When a 4-layer stack of WSi2N4 in AbBcBbA BcCaCcB CaAbAaC BcCaCcB stacking (sites labeled bottom to top, uppercase for anions and lowercase for cations) is calculated with rev-vdW-DF2 with spin-orbit coupling (remark: not checked against measurements), the mean electrostatic potential at layer 2's atoms minus layer 1's (from the bottom) is 140.5 mV, the mean electrostatic potential at layer 3's atoms minus layer 2's (from the bottom) is 136.4 mV and the mean electrostatic potential at layer 4's atoms minus layer 3's (from the bottom) is -137.2 mV.
When WS2, 6 layers, stacked AbA BcB AbA CaC BcB CaC (sites labeled bottom to top, uppercase for anions and lowercase for cations) is calculated with r²SCAN+rVV10 (remark: not checked against measurements), the mean electrostatic potential at layer 2's atoms minus layer 1's (from the bottom) is -45.9 mV, the electron transfer upward from layer 1 to layer 2 is 1.65 ×10¹² cm⁻², the mean electrostatic potential at layer 3's atoms minus layer 2's (from the bottom) is 54.9 mV, the electron transfer upward from layer 2 to layer 3 is -1.71 ×10¹² cm⁻², the mean electrostatic potential at layer 4's atoms minus layer 3's (from the bottom) is 55.2 mV and the electron transfer upward from layer 3 to layer 4 is -1.70 ×10¹² cm⁻².